KAg2NiCl8 (P-1) / r²SCAN+U+rVV10 / ΔHf -0.8 eV/atom
Fe2Rh5Ir (I4/mmm, No. 139) / DFT-r2SCAN / density of states at the Fermi energy 0.88 per eV per atom
V2MoAu (P4/nmm, No. 129) / DFT-r2SCAN / mean Bader atomic volume of vanadium 11.2 Å3 / mean Bader atomic volume of molybdenum 17.9 Å3 / mean Bader atomic volume of gold 19.3 Å3
SrAuBi3 (Pmn2_1, No. 31) / r²SCAN+rVV10 / Au 5d orbital occupancy per atom 9.7 / occupied Au 5d band center relative to the Fermi level -4.73 eV / Bi 6s orbital occupancy per atom 1.9 / occupied Bi 6s band center relative to the Fermi level -11.00 eV / Bi 6p orbital occupancy per atom 3.5 / occupied Bi 6p band center relative to the Fermi level -2.79 eV
SrAu2F8 (Pnnm, No. 58) / DFT-r2SCAN / average QTAIM charge of Sr 1.77 e / average QTAIM charge of Au 1.56 e / average QTAIM charge of F -0.61 e
LaPdAl (Pnma, No. 62) / DFT-r2SCAN / La 5d contribution to N(EF) in states per eV per La atom 0.43 / La 4f contribution to N(EF) in states per eV per La atom 0.052 / Pd 4d contribution to N(EF) in states per eV per Pd atom 0.078 / Al 3p contribution to N(EF) in states per eV per Al atom 0.23
Y2W2O9 (Pbcn, No. 60) / DFT-r2SCAN / average QTAIM charge of Y 2.25 e / average QTAIM charge of W 3.10 e / average QTAIM charge of O -1.19 e
HfVFe (Amm2, No. 38) / DFT-r2SCAN / D(EF) with spin-orbit interaction 0.74 per eV per atom / binding energy per atom relative to free atoms (SOC included) 5.24 eV/atom
Sr3Sc2Bi4 (C2/m, No. 12) / r²SCAN+rVV10 / C46 6.0 GPa
LaMg2Sn2 (P4/mmm) / DFT-r2SCAN / Sn 5p orbital occupancy per atom 3.4 / occupied Sn 5p band center relative to the Fermi level -2.59 eV
TlInP2S6 (P-1, No. 2) / r²SCAN+rVV10 / average electron effective mass 0.83 m_0
Cs3HgMn2Cl9 (R-3m, No. 166) / r²SCAN+U+rVV10 / mh (∥ ab) 4.0 m_0 / m*h,∥c 11 m_0